First-principles data

Calculations on MnCoPdNi (Pmmm, orthorhombic) (biaxial ε∥ = +0.5%, (001) plane) with LDA (remark: doubtful) yield a mean Fermi speed of 2.220 10⁵ m/s.

With WC, we obtain for δ-TaN (Fm-3m) (remark: doubtful) a mean Fermi speed of 9.415 10⁵ m/s.

With PBE, we obtain for Cu3Au-type NaPb3 (remark: doubtful) a mean Fermi speed of 6.023 10⁵ m/s.

With PBEsol, we obtain for NbWMo (P3m1, trigonal) (biaxial ε∥ = -3%, (0001) plane) a mean Fermi speed of 7.599 10⁵ m/s, an E(ε) − E(0) of 34.93 meV per atom and an average in-plane normal stress (+ tensile, − compressive) of -11.47 GPa.